First-principles data

V2MoAu (P4/mmm, no. 123), lattice parameters set to Ti2MoAu values
functional: PBEsol
lowest zone-centre optic mode frequency (negative when imaginary): 95.71 1/cm

In4PSb3 (P-4m2, no. 115)
functional: r2SCAN
lowest zone-centre optic mode frequency (negative when imaginary): 37.61 1/cm